[r2SCAN on HSE06 geometries] low quartz (SiO2), Cu-C pair (Cu_{i}–C_{Si}), charge +2, spin 1/2, about C1 symmetry, nucleus: Cu with 3 O at 1.80 to 2.14 Å and 1 Si at 2.61 Å, part of the defect and with the most spin (remark: transition-metal guests' couplings missed their lab check; the orbital term is left out, and may be large): ⁶³Cu anisotropic hyperfine constant b (A∥ = a + 2b) = 239 MHz
[r2SCAN on HSE06 geometries] anatase TiO2 (I41/amd), Cu dopant on a Ti site (CuTi), charge +2, spin 5/2, about Cs symmetry, nucleus: Cu with 6 O at 1.93 to 2.01 Å, part of the defect and with the most spin (remark: transition-metal guests' couplings missed their lab check; a lower, rearranged state exists; the orbital term is left out, and may be large): ⁶³Cu anisotropic hyperfine constant b (A∥ = a + 2b) = -1.50 MHz